Computed values

Fe5Co2 (C2/m, monoclinic) was studied in DFT-r2SCAN, where its ωp equals 6.27 eV, its rms Fermi velocity ⟨v_F²⟩^(1/2) equals 6.67 ×10⁵ m/s, its ρλ equals 10.3 ×10⁻¹⁶ Ω m², its plasma frequency along the direction where it is lowest equals 6.05 eV, its largest intraband plasma frequency equals 6.42 eV and its resistivity–mean free path product along the best axis equals 9.42 ×10⁻¹⁶ Ω m².

NbFe4Au (F-43m, cubic) was studied in DFT-r2SCAN, where its ωp equals 3.50 eV, its rms Fermi velocity ⟨v_F²⟩^(1/2) equals 2.63 ×10⁵ m/s, its ρλ equals 12.4 ×10⁻¹⁶ Ω m² and its degree of spin polarization of the current equals 23 %.

Within DFT-r2SCAN, Co5ZnAl2B2 (P4/mbm, tetragonal) is found to have an ωp of 2.60 eV, an rms Fermi velocity ⟨v_F²⟩^(1/2) of 3.14 ×10⁵ m/s, a ρλ of 24.4 ×10⁻¹⁶ Ω m², a plasma frequency along the direction where it is lowest of 1.85 eV, a largest intraband plasma frequency of 3.67 eV and a resistivity–mean free path product along the best axis of 12.6 ×10⁻¹⁶ Ω m².

Within DFT-r2SCAN, Mg5TaPt6 (Cmmm, orthorhombic) is found to have an ωp of 5.18 eV, an rms Fermi velocity ⟨v_F²⟩^(1/2) of 7.06 ×10⁵ m/s, a ρλ of 13.7 ×10⁻¹⁶ Ω m², a plasma frequency along the direction where it is lowest of 3.15 eV, a largest intraband plasma frequency of 6.35 eV and a resistivity–mean free path product along the best axis of 9.31 ×10⁻¹⁶ Ω m².